* Pt5Te4 (P21/c): r²SCAN mean distance between the tellurium site and the 4 closest atoms 2.636 Å
* C2MoReTe2 (P2/m): DFT-LDA mean distance between the tellurium site and the 4 closest atoms 2.738 Å
* CdZn3Te4 (Cm), at 12 GPa: GGA-PBE (remark: doubtful) mean distance between the tellurium site and the 4 closest atoms 2.617 Å
* MgZnTe2 (Cm): GGA-PBEsol mean distance between the tellurium site and the 4 closest atoms 2.708 Å